[r²SCAN] Ca₂InN(041) slab (Cmcm, orthorhombic): vacuum work function = 3.03 eV
[r2SCAN+rVV10] rock salt SrPo: formation energy per atom = -1.76 eV/atom
[PBEsol, with HSE06's band energies] Rb₂CdSnTe₄ (I4̄2m, tetragonal): weighted electron mobility μ(m*_DOS/m_e)^(3/2) = 19 cm²/Vs, electron mobility μ_e in the [001] direction = 85 cm²/Vs
[HSE06] YAlSe₃ (P2₁/c, monoclinic): total magnetic moment per atom = 0.00 Bohr magnetons per atom
[PBEsol] BeCdSn₂P₄ (I4̄, tetragonal), temperature: 300: largest eigenvalue of the κ_l tensor at 300 K (Peierls–Boltzmann equation, DFT-PBEsol) = 18.81 W/mK, κ_l,avg (300 K, isotopically pure, BTE, PBEsol) = 19.11 W/mK, four-phonon scattering fraction for heat-carrying phonons at 300 K (BTE, PBEsol) = 9.6 %, thermal-conductivity-weighted median phonon mean free path Λ_50 at 300 K (Boltzmann transport, PBEsol) = 420.4 nm, lattice thermal conductivity along the a axis at 300 K from the Boltzmann transport equation with the PBEsol functional = 18.81 W/mK, b-axis lattice thermal conductivity κ_lat at 300 K (PBEsol, phonon BTE) = 18.81 W/mK
[r²SCAN] K₄Fe₂O₅(100) slab (P2₁/c, monoclinic): ionization potential (IP) = 2.98 eV
[Boltzmann equation in r2SCAN] MgZrO₃ (R3c, rhombohedral): fraction of the phonon thermal conductivity carried by interband tunneling at 600 K (r2SCAN BTE) = 12.34 %, lattice thermal conductivity anisotropy ratio κ_max/κ_min at 600 K (BTE, r2SCAN) = 1.06, κ_lat along the lowest-conductivity axis (T = 600 K, BTE, r²SCAN) = 4.94 W/mK, average phonon broadening relative to mode frequency at 600 K from the BTE with the r2SCAN functional = 3.63 %, mean phonon thermal conductivity at 600 K calculated with the r2SCAN functional = 5.04 W/mK
[HSE06] orthorhombic BeSiN₂ (Pna2₁, orthorhombic): theoretical E_g = 6.50 eV
[r²SCAN] monoclinic AlNbO₄: theoretical density = 4.33 g/cm^3, energy relative to competing phases = -27 meV atom⁻¹, cohesive energy = 6.66 eV/atom
[PBEsol] SrZnBi₂(107) slab (I4/mmm, tetragonal): surface energy γ = 0.53 J/m^2
[PBEsol] Zr4CuO2 (Cmcm): theoretical density = 7.39 g/cm^3, energy relative to competing phases = 27 meV atom⁻¹, electronic density of states at the Fermi level N(E_F) = 0.48 per eV per atom
[r2SCAN+rVV10, for one domain at 0 K] Ca₃Ga₄O₉ (Cmm2, orthorhombic): absolute c-axis piezoelectric strain coefficient d_33 = 0.8 pC/N